| compound | symmetry | system | method | remark | result |
|---|---|---|---|---|---|
| Sc2TeS2 | No. 71 | - | HSE06 | - | computed VBM–CBM gap 1.6 eV |
| Sr2HgS3 | No. 43 | - | G0W0@r2SCAN (with r2SCAN's spin-orbit coupling added) | - | computed direct bandgap Eg,dir (G0W0 with SOC) 2.54 eV; computed direct QP gap minus fundamental QP gap (G_0W_0, SOC included) 0.16 eV |
| Gd7TmMo12O48 | Cm | - | r2SCAN | - | mass density 4.52 g/cm3; formation energy ΔEcp relative to the most competing phases 10 meV atom⁻¹ |
| ZrRh2Si2 | No. 139 | - | r2SCAN | - | mass density 7.71 g/cm3; formation energy ΔEcp relative to the most competing phases -20 meV atom⁻¹; cohesive energy 6.23 eV per atom; DOS at the Fermi level 0.35 per eV per atom |
| Ruddlesden-Popper Sr2ZrO4 | - | - | r2SCAN | - | mass density 5.07 g/cm3; formation energy ΔEcp relative to the most competing phases 34 meV atom⁻¹; cohesive energy 6.33 eV per atom |
| NbPt2Cu | Pmmn | (001) surface | learned potential, on a structure that it relaxed and DFT didn't | - | adsorption energy of CO predicted by a machine-learned interatomic potential on its own optimized structure, with no DFT optimization -1.213 eV |
| PtSi64 | No. 166 | - | r2SCANh | - | magnetic moment 0.0 μ_B/atom |
| ZnIn2GeN4 | No. 121 | Ni incorporated on the In sublattice | r2SCAN, against HSE06's band edges | - | donor ionization energy ΔED from the conduction band edge 1.15 eV; deepest defect transition level, from the nearer of the VBM and CBM 0.38 eV |
| SrNi2Ga2 | No. 70 | - | r2SCAN | - | magnetic moment 0.0 μ_B/atom |
| PtAgBi2 | P-3m1 | (01-11) surface | r2SCAN+rVV10 | - | E_vac − EF 4.3 eV |
| Ba4As4Se11 | Pnnm | - | r2SCAN+rVV10 | - | shear modulus 11 GPa; E-modulus 30 GPa |
| Ba8La15ScO32(21-31) | No. 166 | - | r2SCAN | perhaps lowered by a distortion | γ_surf 0.9 J m-2 |
| ordered TiGe0.25Si1.75 | No. 2 | - | r2SCAN+rVV10 | - | shear modulus 113 GPa; E-modulus 265 GPa |
| Ca8Y7Bi8MoSe32 | No. 12 | - | HSEsol | - | mass density 5.56 g/cm3; formation energy ΔEcp relative to the most competing phases 55 meV atom⁻¹ |
| ordered MgTe0.25Se0.75 | No. 31 | - | HSEsol | - | magnetic moment 0.0 μ_B/atom |
| TcFe5Ga4 | Pmmm | - | r2SCAN | - | computed VBM–CBM gap 0.0 eV |
| gudmundite (FeSbS) | - | - | HSE06 | - | Nv*K* for holes (HSE06) 2.4; mh* in the lightest direction (HSE06) 0.41 mₑ; largest eigenvalue of the HSE06 hole effective mass tensor 1.34 mₑ; minimum vertical separation between the two highest valence bands near the VBM (HSE06) 0.01 eV; assured Nv*K* for holes (HSE06) 1.9; assured hole density-of-states effective mass (HSE06) 1.10 mₑ |
| LiHgAsO4 | I-4 | (101) surface | r2SCAN | may be polar | γ_surf 0.5 J m-2 |
| A15 Nb3Ga | - | - | r2SCAN | - | mass density 8.40 g/cm3; cohesive energy 5.77 eV per atom; DOS at the Fermi level 1.545 per eV per atom |
| LaCu2Sb2 | No. 63 | - | r2SCAN | - | computed VBM–CBM gap 0.0 eV |
| Sr4Ti3Nb2O15 | R-3m | - | HSE06 | - | computed minimum direct band gap 3.19 eV |
| Cu2CdSiS4 | Pmn21 | (010) surface | r2SCAN+rVV10 | - | electron affinity (semilocal DFT) 3.68 eV; semilocal ionisation potential IP = E_vac − EV 5.24 eV |
| Ba2Sn3O8 | No. 12 | - | a search for surface states (r2SCAN) | - | computed energy by which filled surface states extend into the bandgap 0.00 eV |
| CdSiN2 | Pna21 | - | r2SCAN+rVV10 | - | E_form -0.8 eV per atom |